DFT (PBEsol) run on tetragonal Cd1 Cs1 Li1 Se2 [No. 119] finished: volume per atom = 28 Å³ per atom
PET-MAD-S 1.6+D3(BJ) (machine-learned potential) run on monoclinic F4 Ge3 Si1 Sr4 [No. 6] finished: volume per atom = 20 Å³ per atom
MACE-MPA-0 (machine-learned potential) run on rhombohedral O4 Sr1 U1 [No. 166] finished: volume per atom = 14 Å³ per atom
PET-MAD-S 1.6 (machine-learned potential) run on monoclinic Mg2 Nb2 O7 [No. 12] finished: volume per atom = 14 Å³ per atom
SevenNet-l3i5 (machine-learned potential) run on BaCaHgBi2 [Cmc21] finished: volume per atom = 36 Å³ per atom
MACE-MPA-0 (machine-learned potential) run on monoclinic Hf1 O1 Zr1 [No. 10] finished: volume per atom = 16 Å³ per atom
HSE06 hybrid DFT run on tetragonal Nb1 Ta4 Te4 [No. 87] finished: volume per atom = 21 Å³ per atom
DFT (PBEsol) run on rhombohedral F2 Ni1 Pd1 [No. 166] finished: volume per atom = 12 Å³ per atom
r2SCAN meta-GGA run on cubic Au1 Pd1 Sc1 Zn1 [No. 216] finished: volume per atom = 17 Å³ per atom
r2SCAN+rVV10 run on monoclinic B1 Ga2 Mn1 Ti1 Y2 [No. 8] finished: volume per atom = 19 Å³ per atom
PET-OMat-S (machine-learned potential) run on Mn6Fe2Co [Immm] finished: volume per atom = 11 Å³ per atom
r2SCAN meta-GGA run on BaMgBiH [P4/nmm] finished: volume per atom = 27 Å³ per atom
r2SCAN meta-GGA run on NbRhP [Pnma] finished: volume per atom = 14 Å³ per atom
r2SCAN meta-GGA run on tetragonal Ni2 Pd1 Zn3 [No. 123] finished: volume per atom = 12 Å³ per atom
DFT (PBEsol) run on InGa2AsSb2 [Cm] finished: volume per atom = 28 Å³ per atom
MACE-MPA-0 (machine-learned potential) run on orthorhombic Ba4 Br2 Cl1 Cu2 I1 O4 [No. 38] finished: volume per atom = 25 Å³ per atom